Computed values

Within GGA-PBEsol, AcPdGe₂Si (space group I4mm) is found to have a magnetic moment per atom of 0.00 μB/atom.

RbKAsP₂ (space group Fmmm) was studied in r²SCAN+rVV10, where its calculated band gap equals 0.66 eV.

Hf3Zr3TcSb2 (space group P-62m) was studied in a learned potential, harmonic, on a structure that the potential relaxed and DFT didn't, where its MLIP-predicted lowest ω_opt(Γ) (< 0 if imaginary) equals 76 cm^-1, its MLIP highest zone-center phonon frequency without the non-analytical correction equals 200 cm^-1, its lowest cell-doubling zone-boundary phonon frequency (MLIP, imaginary modes shown as negative) equals -18 cm^-1, its wavenumber of the largest imaginary mode from a machine-learned force field (written as negative, 0 if absent) equals -18 cm^-1 and its phonon ω_max (MLIP) equals 217 cm^-1.

Within r²SCAN+rVV10, for the best-conducting or the mean polarisation, SrHgCl (space group P4/nmm) is found to have a first plasmon energy Ep (best-conducting or mean polarisation) of 4.33 eV.

Within r²SCAN, K₂PtZnO (space group I4mm) is found to have an atomic volume of 26.8 Å³/atom.

K2Pd3S4 (space group Fddd) was studied in HSE, where its calculated Eg (direct) equals 2.31 eV.

CaPt₃As (space group P4/nmm) was studied in isotropic Eliashberg theory in r²SCAN, where its isotropic Eliashberg Tc equals 5.0 K.

Li₃YBi₂S₆ (space group P3̄m1) was studied in G0W0 with spin-orbit coupling, where its calculated band gap equals 1.66 eV.